{"formula": "tetragonal ordered Mg0.5Cd0.5", "sg": "#123", "xc": "MACE-MPA-0 (machine-learned potential)", "K0 [GPa]": 37}
{"formula": "cubic Ni3Sn", "sg": "#221", "case": "lattice parameters set to Ni3Fe values", "xc": "GGA-PBEsol", "K0 [GPa]": 389}